First-principles data

bare β-Si$_{3}$N$_{4}$ (0001) surface, F atom (bonded to C; F-C 1.33 Å; one of 6 alike) of intact adsorbed octafluorocyclobutane, adsorbed at a surface density of 0.67 × 10¹⁴ per cm² | r²SCAN ΔSCF on r²SCAN+rVV10 geometries (remark: not checked against measurements; the surface is metastable, as it has a lower form; at best metastable, as a reacted form is lower) | initial-state term of ΔE$_{B}$(F 1s) relative to F attached to C in C$_{4}$F$_{8}$ gas 0.68 eV